Computed values

When ordered ScSbSe₀.₇₅S₀.₂₅ (I4mm) is calculated with DFT-PBEsol, the mixing energy relative to ScSbS and ScSbSe in the P4/nmm structure is 5.606 meV/atom.